First-principles data

Calculations on LuYH3 (space group Fd-3m) with PBEsol, quasi-harmonic to first order yield an α$_L$ (directional mean, 300 K, PBEsol) of 7.2 10⁻⁶/K, a linear thermal expansivity α averaged from 300 K to 1000 K using the PBEsol functional of 11.9 10⁻⁶/K and a GGA-PBEsol mean Grüneisen coefficient at 300 K of 0.97.
Calculations on magnesium perchlorate (Mg(ClO$_4$)$_2$) (space group P2$_1$/c) with PBEsol, quasi-harmonic to first order yield an α$_L$ (directional mean, 300 K, PBEsol) of 26.8 10⁻⁶/K, a GGA-PBEsol mean Grüneisen coefficient at 300 K of 1.00 and a (∂P/∂T)_V at 300 K from PBEsol of 2.02 MPa/K.
Calculations on sodium lutetium fluoride (NaLuF$_4$) (space group I4$_1$/amd) with PBEsol, quasi-harmonic to first order yield an α$_L$ (directional mean, 300 K, PBEsol) of 25.0 10⁻⁶/K and a GGA-PBEsol mean Grüneisen coefficient at 300 K of 1.76.
With PBEsol, quasi-harmonic to first order, we obtain for C14 zirconium dialuminide (space group P6$_3$/mmc) an α$_L$ (directional mean, 300 K, PBEsol) of 9.6 10⁻⁶/K, a linear thermal expansivity α averaged from 300 K to 1000 K using the PBEsol functional of 10.4 10⁻⁶/K, a GGA-PBEsol mean Grüneisen coefficient at 300 K of 1.57 and a (∂P/∂T)_V at 300 K from PBEsol of 3.37 MPa/K.
With PBEsol, quasi-harmonic to first order, we obtain for BaSiN$_2$ (space group Cmce) an α$_L$ (directional mean, 300 K, PBEsol) of 8.5 10⁻⁶/K, a linear thermal expansivity α averaged from 300 K to 1000 K using the PBEsol functional of 9.7 10⁻⁶/K, a GGA-PBEsol mean Grüneisen coefficient at 300 K of 1.26 and a (∂P/∂T)_V at 300 K from PBEsol of 2.47 MPa/K.